Calculated properties

At the optB88-vdW//r²SCAN+rVV10 level, the reaction [C4H10N]H* + HfCp(NMe2)3 → [C4H10N]Hf(C5H5)(NMe2)2* + HNMe2 (HfCp(NMe2)3 = (cyclopentadienyl)tris(dimethylamido)hafnium) at a full inhibitor layer of butylamine (bound by BuNH2 → C4H11N*; 1.7 per nm²), less one molecule per cell, on amorphous Si3N4 surface with 4.3 NH2 nm⁻² and 4.3 NH nm⁻² (slab cell with a surface area of 1.16 nm²) (remark: not checked against measurements; its edge-sharing tetrahedra may be unusually reactive; one patch of a glass that a learned potential made; the slab has a lower form) shows a transition-state energy (relative to the separated reactants) of -0.68 eV, an activation barrier (from the adsorbed state) of 0.78 eV, a reaction energy (from the separated reactants to the adsorbed products) of -0.95 eV and a reaction energy (from the separated reactants to the separated products) of -0.92 eV. At the r²SCAN+rVV10 level, the reaction Hf(NMe2)4 → C8H23HfN4* + H* (by C-H scission; Hf(NMe2)4 = tetrakis(dimethylamido)hafnium) at a full inhibitor layer of trichloro(propyl)silane (bound by Si(nPr)Cl3 → SiC3H7* + 3 Cl*; 1.3 per nm²), less one molecule per cell, on clean (110) surface of tungsten (slab cell with a surface area of 1.48 nm²) (remark: not checked against measurements; the inhibitors move aside, over an unknown barrier) shows a transition-state energy (relative to the separated reactants) of -3.45 eV, an activation barrier (from the adsorbed state) of 0.40 eV, a shift of the transition-state energy by the inhibitor (inhibited less uninhibited surface, each at its best site) of 0.16 eV and a reaction energy (from the separated reactants to the adsorbed products) of -4.51 eV. According to HSE06-D3(BJ)//r²SCAN+rVV10, the reaction O-H* + Hf(NMe2)4 → O-Hf(NMe2)3* + HNMe2 (Hf(NMe2)4 = tetrakis(dimethylamido)hafnium) at a full inhibitor layer of 3-hexyne (bound by hexyne + H* → C6H11*; 2.8 per nm²) on Cu2O(100) with 5.6 bridging OH per nm² (a model of copper's native oxide) (1.43 nm² cell) (remark: not checked against measurements) has a transition-state energy (relative to the separated reactants) of 1.52 eV, an activation barrier (from the adsorbed state) of 2.12 eV, a reaction energy (from the separated reactants to the adsorbed products) of 1.42 eV and a reaction energy (from the separated reactants to the separated products) of 0.58 eV. At the HSE06-D3(BJ)//r²SCAN+rVV10 level, the reaction [C5H7O2]* + MoO2Cl2 → Cl* + [C5H7O2]MoO2Cl* at a full inhibitor layer of acetylacetone (enol) (bound by Hacac + OH* → C5H7O2* + H2O; 3.6 per nm²) on a-Al2O3 with an OH site density of 7.2 sites/nm² (slab cell with a surface area of 1.11 nm²) (remark: not checked against measurements; from a constrained structure, not a true saddle; one patch of a glass that a learned potential made; the slab has a lower form) shows a transition-state energy (relative to the separated reactants) of 0.81 eV and an activation barrier (from the adsorbed state) of 1.27 eV. According to optB88-vdW//r²SCAN+rVV10, the reaction [C5H13O2Si]* + HfCl4 → Cl* + [C5H13O2Si]HfCl3* at a full inhibitor layer of trimethoxy(propyl)silane (bound by Si(nPr)(OMe)3 + H* → SiC5H13O2* + CH4O; 2.3 per nm²), less one molecule per cell, on hydroxylated m-ZrO2(-111) with 4.5 bridging OH/nm² (slab cell with a surface area of 1.33 nm²) (remark: not checked against measurements) has a transition-state energy (relative to the separated reactants) of 0.15 eV and an activation barrier (from the adsorbed state) of 3.19 eV. At the rev-vdW-DF2//r²SCAN+rVV10 level, the reaction MoOF4 → MoOF3* + F* at a full inhibitor layer of (dimethylamino)trimethylsilane (bound by SiMe3(NMe2) + H* → SiC3H9* + C2H7N; 2.8 per nm²) on a-SiO2 with an OH site density of 4.1 sites/nm² (slab cell with a surface area of 1.45 nm²) (remark: not checked against measurements; an unconfirmed saddle; one patch of a glass that a learned potential made; the slab has a lower form) shows a transition-state energy (relative to the separated reactants) of 0.84 eV, an activation barrier (from the adsorbed state) of 1.23 eV and a shift of the transition-state energy by the inhibitor (inhibited less uninhibited surface, each at its best site) of 0.89 eV. According to ωB97M-V//r²SCAN+rVV10, the reaction O-H* + MoO2Cl2 → O-MoO2Cl* + HCl at a full inhibitor layer of trimethoxy(propyl)silane (bound by Si(nPr)(OMe)3 + H* → SiC5H13O2* + CH4O; 2.0 per nm²), less one molecule per cell, on a-TiO2 with an OH site density of 4.1 sites/nm² (slab cell with a surface area of 1.46 nm²) (remark: not checked against measurements; one patch of a glass that a learned potential made) has a transition-state energy (relative to the separated reactants) of -0.14 eV, an activation barrier (from the adsorbed state) of 1.17 eV, a shift of the transition-state energy by the inhibitor (inhibited less uninhibited surface, each at its best site) of 0.64 eV, a reaction energy (from the separated reactants to the adsorbed products) of -0.58 eV and a reaction energy (from the separated reactants to the separated products) of -0.16 eV. According to rev-vdW-DF2 on r²SCAN+rVV10 geometries, the reaction B-O + H2 → B-H + H-O of one molecule with one B-O bond in borophosphosilicate glass with three B and two P to 14 Si (modelled as Si28B6P4O75) (at one 1.37 Å bond picked as typical, with the attacked B bonded to 3 O, and the leaving O to 1 B and 1 Si at an angle of 138° to the bond) (remark: barely checked against measurements; the glass is a bond-switching model; probably about 0.2 eV too low, to judge by coupled cluster on molecules) has a transition-state energy (relative to the free gas and the empty glass) of 2.12 eV and an activation barrier (from the molecule's lowest state beside the bond) of 2.18 eV. At the ωB97M-V//r²SCAN+rVV10 level, the reaction O-H* + Hf(MeCp)2Me(OMe) → O-Hf(MeCp)2(OMe)* + CH4 (Hf(MeCp)2Me(OMe) = methoxo(methyl)bis(methylcyclopentadienyl)hafnium) at a full inhibitor layer of trimethoxy(propyl)silane (bound by Si(nPr)(OMe)3 + H* → SiC5H13O2* + CH4O; 2.5 per nm²) on a-HfO2 with an OH site density of 6.7 sites/nm² (slab cell with a surface area of 1.19 nm²) (remark: not checked against measurements; from a constrained structure, not a true saddle; one patch of a glass that a learned potential made) shows a transition-state energy (relative to the separated reactants) of 4.15 eV, an activation barrier (from the adsorbed state) of 5.13 eV and a shift of the transition-state energy by the inhibitor (inhibited less uninhibited surface, each at its best site) of 4.64 eV. At the r²SCAN+rVV10 level, the reaction P=O + NH3 → P(NH2)-OH of one molecule with one P=O bond in phosphosilicate glass with one P to eight Si (modelled as Si32P4O74) (mean over 3 typical bonds) (remark: barely checked against measurements; the glass is a bond-switching model; probably about 0.2 eV too low, to judge by coupled cluster on molecules) shows a transition-state energy (relative to the free gas and the empty glass) of 1.43 eV. According to ωB97M-V//r²SCAN+rVV10, the reaction C2H2(g) → C2H2* (addition to dangling bonds; one C atom bonds to each site) at two neighbouring top atoms (bare C and bare C) on otherwise hydrogen-terminated diamond(111) (lateral cell area of 0.88 nm²) (remark: r2SCAN+rVV10 missed its lab check on barriers; a spin crossing wasn't calculated; a structure isn't fully relaxed; its electronic state is in doubt) has a transition-state energy (relative to the separated reactants) of -0.11 eV. According to r²SCAN+rVV10, the reaction HfCp(NMe2)3 → C11H22HfN3* + H* (by C-H scission; HfCp(NMe2)3 = (cyclopentadienyl)tris(dimethylamido)hafnium) at a full inhibitor layer of methanesulfonic acid (bound by MeSO3H → CH3SO3* + ½ H2; 5.7 per nm²) on clean (0001) surface of ruthenium (slab cell with a surface area of 1.57 nm²) (remark: not checked against measurements; a higher saddle may lie on the way; an inhibitor lifts off the surface, over an unknown barrier; includes a rearrangement of the surface; the inhibitors move aside, over an unknown barrier) has a transition-state energy (relative to the separated reactants) of 0.68 eV, an activation barrier (from the adsorbed state) of 1.45 eV and a shift of the transition-state energy by the inhibitor (inhibited less uninhibited surface, each at its best site) of 3.74 eV. According to r²SCAN+rVV10, the reaction [C2F3O2]* + Ru(EtCp)2 → EtCp* + [C2F3O2]Ru(EtCp)* (Ru(EtCp)2 = bis(ethylcyclopentadienyl)ruthenium) at a full inhibitor layer of CF3COOH (bound by CF3COOH → C2O2F3* + ½ H2; 5.6 per nm²), less one molecule per cell, on TiN(100) (clean surface) (slab cell with a surface area of 1.78 nm²) (remark: not checked against measurements; a lower path may exist; from a constrained structure, not a true saddle) has a transition-state energy (relative to the separated reactants) of 4.35 eV and an activation barrier (from the adsorbed state) of 5.04 eV. According to rev-vdW-DF2 on r²SCAN+rVV10 geometries, the reaction Si-N + H2O → Si-OH + H-N of one molecule with one Si-N bond in amorphous hydrogenated silicon carbonitride (a-SiCN:H) containing 21 at.% hydrogen (Si46N32C26H28 model) (cleavage of one typical 1.79 Å bond between the attacked Si (bonded to 3 N, 1 C) and N (bonded to 3 Si, at 116° and 120° to the cleaved bond)) (remark: barely checked against measurements; the glass is a bond-switching model; this glass's gap and easiest reactions may be those of defects; probably about 0.2 eV too low, to judge by coupled cluster on molecules; the attacked bond doesn't fully break; a higher saddle may lie on the way) has a transition-state energy (relative to the free gas and the empty glass) of 1.43 eV and an activation barrier (from the molecule's lowest state beside the bond) of 1.90 eV. According to optB88-vdW//r²SCAN+rVV10, the reaction Ru(chd)(CO)3 → RuC9H8O3* (in which its Ru-C bond parts; Ru(chd)(CO)3 = tricarbonyl(1,3-cyclohexadiene)ruthenium) on clean (111) surface of platinum (slab cell with a surface area of 1.07 nm²) (remark: r2SCAN+rVV10 missed its lab check on barriers; its electronic state is in doubt; the saddle may be that of another motion) has a transition-state energy (relative to the separated reactants) of -0.68 eV. At the PBE0-D3(BJ) on r²SCAN+rVV10 geometries level, the reaction Si-Si + H2O → Si-OH + H-Si of one molecule with one Si-Si bond in non-crystalline SiC hydrogenated to 42 at.% H (cell formula Si40C44H60) (at one 2.39 Å bond picked for a low transition state, with the attacked Si bonded to 2 C and 2 Si, and the leaving Si to 1 H, 2 C and 1 Si at angles of 98°, 116° and 116° to the bond) (remark: barely checked against measurements; the glass is a bond-switching model; probably about 0.2 eV too low, to judge by coupled cluster on molecules) shows a transition-state energy (relative to the free gas and the empty glass) of 1.48 eV and an activation barrier (from the molecule's lowest state beside the bond) of 1.66 eV. According to rev-vdW-DF2//r²SCAN+rVV10, the reaction [C4H9O3P]H* + Ru(EtCp)2 → [C4H9O3P]Ru(EtCp)* + EtCpH (Ru(EtCp)2 = bis(ethylcyclopentadienyl)ruthenium) at a full inhibitor layer of butylphosphonic acid (bound by BuPO3H2 → PC4H10O3* + ½ H2; 5.4 per nm²) on clean (111) surface of copper (slab cell with a surface area of 1.48 nm²) (remark: not checked against measurements; from a constrained structure, not a true saddle) has a transition-state energy (relative to the separated reactants) of 6.41 eV and an activation barrier (from the adsorbed state) of 6.93 eV. At the r²SCAN+rVV10 level, the reaction HfCl4 → HfCl3* + Cl* at a full inhibitor layer of 3-hexyne (bound by hexyne → C6H9* + ½ H2; 3.3 per nm²), less one molecule per cell, on bare Mo(110) (1.54 nm² cell) (remark: not checked against measurements; the top may be a constrained point on the way into the layer) shows a transition-state energy (relative to the separated reactants) of -0.35 eV and a shift of the transition-state energy by the inhibitor (inhibited less uninhibited surface, each at its best site) of 2.83 eV.